Simulation summary

HSE06 predicts that the (001) surface of Sr2TaN3 in C2/c (6.2 Å film) has a mean nearest-neighbor separation of 2.099 Å, a film thickness t from the outermost nuclear positions of 4.928 Å and a shortest interatomic contact of 1.862 Å.

mBEEF gives the neutral point defect Zn_In in Rh2ZnIn2 in #127 (30-atom supercell) a density of states within about 0.4 eV of the Fermi energy of 0.378 states/eV per atom.

OFR2 predicts that the neutral point defect Va_N in V2ZnN in #166 (28-atom supercell) has a density of states within about 0.4 eV of the Fermi energy of 0.664 states/eV per atom.

LDA gives W substituting for As in Ge2As2Te5 in P-3m1 (1 in 8) (remark: doubtful: it includes the strain energy of another functional's geometry) a ΔE_sub of 1.59 eV.

WC predicts that a (001)-oriented surface of VGe in #198 (9.6 Å thick) has a density of states within about 0.2 eV of the Fermi energy of 0.600 states/eV per atom.

GGA-PBEsol gives the neutral point defect v_Ir (5-fold site) in Zr2Ir3PtSi4 in #115 (40-atom simulation cell, with respect to the elemental phases) an E_f of 2.31 eV.

PBEsol+DMFT gives the (100) surface of CrBO4 in I-4 (4.6 Å film) a calculated energy band gap of 0.00 eV.

MGGAC predicts that a (101)-oriented surface of TaPt in #123 (13.8 Å thick) has a workfunction of 4.92 eV.

GGA-PBEsol predicts that Cs substituting for K (site 1 of 2) in KSe in P-62m (1 in 18) has a ΔE_sub of 0.08 eV.

LDA gives Mo substituting for V in Cu3VS4 in I-42m (1 in 4) (remark: doubtful: it includes the strain energy of another functional's geometry) a ΔE_sub of 1.34 eV.

r²SCAN gives a (100)-oriented surface of Pd7CuP2 in #139 (3.9 Å thick) a surface energy σ of 1.29 J m-2.

MGGAC gives TiTaNb2C3 in R3m a density of states within about 0.4 eV of the Fermi energy of 0.396 states/eV per atom.

r²SCAN gives the (110) surface of Na4InBr5 in I4/m (13.5 Å film) an E_vac − E_VBM of 4.45 eV.

PBEsol+DMFT predicts that the neutral point defect v_Ag in Pd2AgCuIn in #160 (35-atom supercell) has a largest screened d-shell local moment in the paramagnetic phase of 0.027 μ_B and a largest unscreened (instantaneous) d-shell local moment of 0.641 μ_B.

r²SCAN predicts that Pd4As in #114 has a ΔH_f of -0.31 eV atom⁻¹.

r²SCAN gives Nb14PtSn in #65 a density of states within about 0.4 eV of the Fermi energy of 0.956 states/eV per atom.

WC gives a (110)-oriented surface of InAlP2 in #122 (6.0 Å thick) an E_vac − E_VBM of 5.41 eV.

r2SCAN+SOC gives the point defect Zr_Au in A15 Ta3Au (1-in-8 replacement) a density of states within about 0.4 eV of the Fermi energy of 0.966 states/eV per atom.

r²SCAN gives Hf3Co2Ga4 in P-6 a density of states within about 0.4 eV of the Fermi energy of 0.467 states/eV per atom.

r²SCAN predicts that the (11-20) surface of RbNdO2 in R-3m (3.6 Å film) has a surface energy σ of 0.68 J m-2.

HSE03 predicts that a neutral Sc vacancy in Sc3O in P6322 (24-atom cell) has a density of states within about 0.4 eV of the Fermi energy of 0.927 states/eV per atom.

r²SCAN predicts that V5W3 in #65 has an a of 8.460 Å, a b-axis lattice constant of 8.800 Å, a unit cell dimension c of 3.063 Å, a crystal density of 11.74 g/cc, a mean nearest-neighbor separation of 2.611 Å and a mean V–neighbor distance (8 nearest neighbors) of 2.642 Å.

EAM (force field) predicts that PtAuAg2 in C2/m (remark: without LO-TO splitting) has an ω_max(Γ) of 204 cm-1.

BLYP predicts that the neutral point defect O_i in In2GaBAs4 in #25 (32-atom supercell) has a calculated ε(lowest unoccupied) − ε(highest occupied) of 0.159 eV.